VCr₂BO₆ (P2₁/c)
functional: HSE06
calculated minimum vertical gap between the valence and conduction bands: 3.12 eV

AgLuBaTe₃ (Cmcm)
functional: r2SCAN+rVV10
shear modulus: 22 GPa
Young's modulus: 57 GPa

K3Bi2SbSe6 (C2/m)
functional: r²SCAN
electronic contribution to the dielectric constant from r2SCAN: 8.53

Hf₂CaSrO₆ (P4₂mc), F on the O site (F_O)
functional: a hydrogen-like model (on r2SCAN+rVV10's band mass)
remark: a hydrogen-like estimate
distance of the deepest charge transition level from the closer band edge, calculated with HSE06: 0.01 eV
HSE06 dopant donor ionization energy EC − ED: 0.01 eV